In-Ga-Zn oxide (amorphous, 1:2:1 metal atomic ratio), Ga atom (neighbours O at 1.80, 1.85 and 1.86 Å; nearest metal Zn at 2.81 Å; 1.59 Å from the defect) with the most spin in its sphere at an O vacancy holding one H (charge 0; as H on metal; the missing O was bonded to 2 Ga and 1 Zn; nearest metals Ga at 1.6 Å, Zn at 2.1 Å, Ga at 2.3 Å, Ga at 3.1 Å and Zn at 3.1 Å) by LAK on r²SCAN geometries (remark: not checked against measurements; a learned potential made the glass; the isotropic part lacks core polarization; this form is never the stable one in HSE06) → ⁶⁹Ga Fermi-contact hyperfine constant 1490 MHz, ⁶⁹Ga principal hyperfine coupling (smallest in magnitude) 1413 MHz, ⁶⁹Ga hyperfine tensor eigenvalue of second-largest magnitude 1416 MHz, gallium-69 principal hyperfine parameter A of largest magnitude 1642 MHz
amorphous InGaZnO4 of low density (4.75 g/cm³), Ga atom (neighbours O at 1.82, 1.85, 1.89 and 1.90 Å; nearest metal In at 3.02 Å; 4.72 Å from the defect) at an O vacancy (charge +1; the missing O was bonded to 2 In and 1 Zn; nearest metals In at 2.1 Å, Zn at 2.5 Å, In at 2.5 Å, Ga at 3.1 Å and Ga at 3.6 Å) by DFT (r2SCAN) (remark: not checked against measurements; a learned potential made the glass; this method's Ga and In couplings were 30 to 70% too small in two measured radicals; the isotropic part lacks core polarization; this form is never the stable one in HSE06) → ⁶⁹Ga Fermi-contact hyperfine constant 57.6 MHz, ⁶⁹Ga principal hyperfine coupling (smallest in magnitude) 55.3 MHz, ⁶⁹Ga hyperfine tensor eigenvalue of second-largest magnitude 55.9 MHz, gallium-69 principal hyperfine parameter A of largest magnitude 61.5 MHz
amorphous gallium zinc oxide with an atomic Ga:Zn ratio of 1:1, Ga atom (neighbours O at 1.87, 1.92, 1.95, 1.95 and 1.97 Å; nearest metal Ga at 2.87 Å; 4.58 Å from the defect) at an O vacancy (charge +1; the missing O was bonded to 3 Ga; nearest metals Ga at 1.6 Å, Ga at 1.9 Å, Ga at 2.7 Å, Zn at 3.2 Å and Zn at 3.2 Å) by HSE06 on r²SCAN geometries (remark: not checked against measurements; a learned potential made the glass; this method's Ga and In couplings were 30 to 70% too small in two measured radicals; the isotropic part lacks core polarization; this form is never the stable one in HSE06) → ⁶⁹Ga Fermi-contact hyperfine constant 25.2 MHz, ⁶⁹Ga principal hyperfine coupling (smallest in magnitude) 23.4 MHz, ⁶⁹Ga hyperfine tensor eigenvalue of second-largest magnitude 23.7 MHz, gallium-69 principal hyperfine parameter A of largest magnitude 28.5 MHz
amorphous indium gallium oxide with an atomic In:Ga ratio of 1:5, Ga atom (neighbours O at 1.85, 1.88, 1.89 and 2.05 Å; nearest metal Ga at 2.71 Å; 1.48 Å from the defect) at an O vacancy (charge +1; the missing O was bonded to 3 Ga; nearest metals Ga at 1.5 Å, Ga at 1.9 Å, Ga at 2.1 Å, Ga at 3.2 Å and Ga at 3.5 Å) by HSE06 on r²SCAN geometries (remark: not checked against measurements; a learned potential made the glass; this method's Ga and In couplings were 30 to 70% too small in two measured radicals; the isotropic part lacks core polarization; this form is never the stable one in HSE06) → ⁶⁹Ga Fermi-contact hyperfine constant 364 MHz, ⁶⁹Ga principal hyperfine coupling (smallest in magnitude) 339 MHz, ⁶⁹Ga hyperfine tensor eigenvalue of second-largest magnitude 343 MHz, gallium-69 principal hyperfine parameter A of largest magnitude 410 MHz